Simulation summary

Compound & Space group & System & Theory & Remark & Result \\
\hline
CaCdO2 & P4/mmm & - & r2SCAN & - & average volume per atom 15 A^3/atom \\
Zr4GaSnC2 (11-20) & P-6m2 & 6.6 Å film & HSE06 & doubtful: it includes the strain energy of another functional's geometry & surface formation energy 2.1 J m⁻² \\
BaSiF6 (110) & Fm-3m & 15.1 Å film & LDA & - & ionization potential (IP) 7.6 eV \\
Cd2ZnSeTe2 & I-4m2 & (100) surface, 8.8 Å film & HSEsol & - & calculated Eg 2.1 eV \\
LaCu7O12 & Im-3 & Zn_Cu center (6-fold site), 1 in 14 & HSE12s & doubtful: the cells may be in different spin or electronic states, so their differences needn't come from the stated change & mean density of states in a window of roughly ±0.4 eV centred on EF 0.149 states/eV per atom \\
ScHfRuCo & F-43m & - & r²SCAN+rVV10 & doubtful: the cells may be in different spin or electronic states, so their differences needn't come from the stated change & mean density of states in a window of roughly ±0.4 eV centred on EF 0.408 states/eV per atom \\
Hf5MoN6 (10-10) & P-62m & 13.8 Å film & r²SCAN+SOC & - & calculated Eg 0.0 eV \\
VTa2NbC4 & R3m & - & r2SCAN & - & mean density of states in a window of roughly ±0.4 eV centred on EF 0.388 states/eV per atom \\
Sn4Si4CGe7 & P1 & In_Si center (site 4 of 4), 1 in 8 & PBEsol & - & calculated ε(lowest unoccupied) − ε(highest occupied) 0.000 eV \\
ZnInPS & R3m & - & HSE06 & - & calculated lowest direct band-gap energy E_dir 1.675 eV \\
IrRh3 & Pm-3m & Au_Rh center, 1 in 24 & HISS & - & mean density of states in a window of roughly ±0.4 eV centred on EF 0.748 states/eV per atom \\
rhombohedral LaGaO3 & - & Nd_La center, 25% Nd & PBEsol & - & cell parameter a 5.512 Å; lattice constant c 13.23 Å; average distance from the impurity site to the 3 nearest atoms 2.337 Å; change in average atomic volume -0.753 % \\
Sb6S2Se3Te4 & P1 & - & rev-vdW-DF2 & - & cell parameter a 4.141 Å; b 10.02 Å; lattice constant c 10.92 Å \\
VGeO4 & I41md & - & PBEsol & - & E_f -2.1 eV per atom \\
In3Te & Pnma & - & PET-OMat-S (machine-learned potential) & - & average volume per atom 30 A^3/atom \\
CaPtSi & P213 & (001) surface, 12.6 Å film & r2SCAN & - & average distance from each atom to its closest neighbor 2.557 Å; extent of the slab's atomic coordinates along the surface normal 11.60 Å; separation of the closest pair of atoms 2.272 Å \\
Zr5TaRu8Ga2 & P2/m & - & PBEsol & - & calculated Eg 0.0 eV \\
SrBF5 & Amm2 & - & LDA & - & calculated Eg 6.5 eV \\
MnFe2Ge (110) & F-43m & 4.0 Å film & r2SCAN & - & surface formation energy 1.6 J m⁻² \\
VWFe2 (110) & P4/mmm & 7.8 Å film & HSE06 & - & vacuum work function 4.7 eV \\
In4NPAs2 & Pmm2 & - & HSEsol & - & calculated ε(lowest unoccupied) − ε(highest occupied) 0.000 eV \\
Ca2FeN2 & C2/m & (001) surface, 16.9 Å film & HSE06 & not the ground state; doubtful & calculated Eg 0.9 eV \\
Zr2TiSi2 & P4/mbm & - & r2SCAN & - & cell parameter a 6.866 Å; lattice constant c 3.752 Å; crystal density 5.380 g cm⁻³; average distance from each atom to its closest neighbor 2.598 Å; separation of the closest pair of atoms 2.436 Å \\
Sr2PtI & - & (010)-oriented film, about 9 Å thick (on the ordered crystal's own axes), with Br for the outermost I & PBEsol & - & mean density of states in a window of roughly ±0.2 eV centred on EF 0.447 states/eV per atom \\
Zr2Ag3 & I4/mmm & Sc_Zr center, 1 in 10 & r²SCAN+D3(BJ) & - & mean density of states in a window of roughly ±0.4 eV centred on EF 0.443 states/eV per atom \\
Hf2WAl3 & R-3m & - & MACE-MPA-0 (machine-learned potential) & - & elastic tensor component C44 91.48 GPa; polycrystalline Poisson's ratio ν (Hill average) 0.266; polycrystalline P-wave velocity 5.064 km s⁻¹; polycrystalline transverse sound velocity 2.858 km s⁻¹; elastic Debye temperature θD 365.4 K \\
TaTi2SnS8 & C2/m & neutral S vacancy (site 2 of 4), 24-atom cell, from the pure elements & PET-MAD-S 1.6 (machine-learned potential) & doubtful: it includes the strain energy of another functional's geometry & formation energy E_f 2.6 eV \\
Li4SrBi2 & R-3m & V_Sr^0 center, 49-atom cell, from the pure elements & TM & doubtful: it includes the strain energy of another functional's geometry & formation energy E_f 3.6 eV \\
Ta5WAl2C4 & P-3m1 & neutral Ta-on-Al antisite, 48-atom cell, from the pure elements & PBEsol & - & formation energy E_f 1.1 eV \\
Mg2Rh2Al & P4/mbm & - & SOGGA & - & mean density of states in a window of roughly ±0.4 eV centred on EF 0.283 states/eV per atom \\
AuAg4 & I4/mmm & - & PBEsol & - & mean density of states in a window of roughly ±0.2 eV centred on EF 0.244 states/eV per atom; GH 34.14 GPa; E_VRH 94.17 GPa; elastic tensor component C11 192.7 GPa; elastic tensor component C12 83.15 GPa; elastic tensor component C13 115.3 GPa \\
CsGaSe2 & C2/c & Sn_Ga center, 1 in 8 & PBEsol & doubtful & substitutional energy 1.4 eV \\